hcp Ni in P63/mmc, (10-10) slab, 8.6 Å slab; CHGNet 0.3.0 (machine-learned potential); surface energy 1.8 J/m² [experimental value: Ni (Fm-3m): mean surface energy = 1.9 J/m² (at high temperature, weighted wire creep)]
ZnMgO2 in R3m, (11-20) slab, 6.5 Å slab; PET-OMat-S (machine-learned potential); surface energy 1.1 J/m²